DFT results

At the LAK on r2SCAN geometries level, an O atom (bonded to 1 In, 2 Ga and 1 Zn; 3.15 Å from the defect) at an O vacancy holding one H (charge +1; as H on metal; the missing O was bonded to 2 In and 1 Ga; nearest metals Ga at 1.9 Å, In at 2.1 Å, In at 2.7 Å, In at 3.5 Å and In at 3.6 Å) in InGaZnO$_{4}$ in the amorphous phase (remark: such values missed their lab check; a learned potential made the glass) shows a quadrupole coupling C_Q of ¹⁷O of 3.80 MHz.